Simulation summary

| Formula | Space group | Case | Functional | Remark | Result |
|---|---|---|---|---|---|
| Ca3YZr2N6 | C2/m | - | PET-MAD-S 1.6 (machine-learned potential) | - | G_Hill 114.3 GPa; VRH Young's modulus 271.1 GPa; Poisson's ratio (Hill) 0.186; v_L (polycrystal) 7.883 km s⁻¹; v_t (polycrystal) 4.896 km s⁻¹; Debye characteristic temperature from elastic data 669.9 K |
| CuInSiSe₄ | I4̄ | Ga_Si, 1 out of 5 | DFT-r2SCAN | - | lattice constant a 5.806 angstrom; cell parameter along the c axis 10.49 angstrom; average distance from the dopant site to its 4 nearest neighbors 2.412 angstrom; change in average atomic volume 0.218 % |
| BaIr₄In₆ | I4̄2m | - | MS-PBEl | - | DOS within ~0.4 eV of E_F 0.672 states/eV per atom |
| ScRhAu₂(100) surface | I4/mmm | 5.8 Å thick layer | DFT-HSE06 | doubtful: it includes the strain energy of another functional's geometry | E_surf 1.80 J/m^2 |
| WMoRhAl₅ | P4/mmm | Cd_Al (next to 6 Al, 2 Mo, 2 Rh and 2 W), 1 out of 20 | WC | - | DOS within ~0.4 eV of E_F 0.686 states/eV per atom |
| NiF₄ | P1̄ | - | DFT (LDA) | - | calculated largest energy gap near the Fermi level 0.931 eV; calculated E_LUMO − E_HOMO 0.931 eV |
| L12 TaRh3 | Pm-3m | (111) surface, 17.8 Å film | DFT-PBEsol | - | WF 5.04 eV |
| Ti2IrCo | R-3m | Au substituting for Co, 1 in 8 | DFT (LDA) | - | DOS within ~0.4 eV of E_F 1.086 states/eV per atom; spin polarisation of the electronic states near the Fermi level 0.45 %; net spin magnetization integrated over the cell 0.571 μ_B; largest single-site spin moment (m_max) 0.970 μ_B |
| Ti₅Ru₄Al(110) surface | P4/mmm | 8.7 Å thick layer | DFT-HSE06 | - | WF 4.71 eV |
| RaBiO₂I | Cmcm | - | DFT-r2SCAN | - | conduction-band effective mass 0.61 m_e |
| KLi₂LuSb₂ | P3̄m1 | - | DFT-PBEsol | - | incompressibility 28 GPa |
| TlInF₃(110) surface | C2/m | 8.4 Å thick layer | DFT-PBEsol | - | ionization energy 6.13 eV |
| Cd3S2Te | Cm | neutral S vacancy (site 1 of 4), 36-atom cell, from the pure elements | r²SCAN+D3(BJ)-ATM+SOC | doubtful: it includes the strain energy of another functional's geometry | E_f 3.35 eV |
| ScHf2Pt2 | P4/mbm | neutral Pt vacancy, 30-atom cell | DFT-HSE06 | - | DOS within ~0.4 eV of E_F 0.742 states/eV per atom |
| Ca5RhPd4 | P4/mmm | (110) surface, 9.9 Å film | r²SCAN+SOC | - | DOS within ~0.2 eV of E_F 0.373 states/eV per atom |
| infinite-layer SrCuO2 | P4/mmm | Sn substituting for Cu, 1 in 8 | DFT-HSE06 | doubtful | ΔE_sub -1.35 eV |
| WMn2Pt9 | P4/mmm | - | DFT-r2SCAN | - | lattice constant a 3.927 angstrom; cell parameter along the c axis 11.79 angstrom |
| MgCdS₂(100) surface | Pna2₁ | 7.1 Å thick layer | DFT-PBEsol | - | EA 3.91 eV |
| TiTaC | P3m1 | - | DFT-PBEsol | - | ΔE_f -0.64 eV/atom |
| VW2Si6 | C222 | neutral V vacancy, 36-atom cell | r²SCAN+SOC | - | DOS within ~0.4 eV of E_F 0.283 states/eV per atom |
| Ba3In2Bi4 | C2/m | (010) surface, 4.9 Å film | PET-OMAD-S (machine-learned potential) | - | E_surf 0.46 J/m^2 |
| K₂CdSiTe₄ | I4̄2m | - | revTPSS | doubtful: it includes the strain energy of another functional's geometry | ΔE_f -0.64 eV/atom |
| CdIn₂GeO₆ | R3 | neutral In_Ge, 40-atom host supercell | HSE12 | - | calculated largest energy gap near the Fermi level 2.772 eV; calculated E_LUMO − E_HOMO 0.000 eV; net spin magnetization integrated over the cell 1 μ_B; largest single-site spin moment (m_max) 0.148 μ_B |
| Pt₄CuGa(100) surface | C2/m | 22.0 Å thick layer | vdW-DF2 | - | DOS within ~0.2 eV of E_F 0.578 states/eV per atom |
| Ti2FeIn | - | (110) film, about 8 Å thick (on the ordered crystal's own axes) | DFT-r2SCAN | - | DOS within ~0.2 eV of E_F 0.812 states/eV per atom |
| La₂IrGe₃ | P6/mmm | Pd_Ir, 1 out of 4 | PET-MAD-S 1.6 (machine-learned potential) | - | ΔE_sub -0.36 eV |
| CaPb3Ge2O8 | C2 | - | DFT-r2SCAN | - | mean atomic volume 15.3 A^3/atom |
| W₂MoN₃ | P6̄m2 | neutral Nᵢ, 24 atoms per supercell, pure elements as reference | WC | doubtful: it includes the strain energy of another functional's geometry | E_f 2.85 eV |
| MgSiSbAs | I212121 | - | DFT-PBEsol | - | mean atomic volume 26.4 A^3/atom |
| ZrPt₅Zn₄ | P4/mmm | - | DFT-r2SCAN | - | DOS within ~0.2 eV of E_F 0.343 states/eV per atom |
| Pd₂Al(001) surface | Pnma | 11.7 Å thick layer | DFT (LDA) | - | DOS within ~0.2 eV of E_F 0.419 states/eV per atom |
| MnIr2Al4 | R-3m | (0001) surface, 6.7 Å film | PBEsol+SOC | doubtful | net magnetization 0.44 μB/atom |